Ti diffusion along the (21-31) twin boundary in hcp Ru; DFT (r2SCAN) (remark: this method missed its lab check); diffusion barrier of the Ti_RuV_Ru pair along [-12-1-3]: 2.05 eV; migration barrier of the pair of substitutional Ti and a vacancy on Ru sites (in the plane, perpendicular to [-12-1-3]): 2.09 eV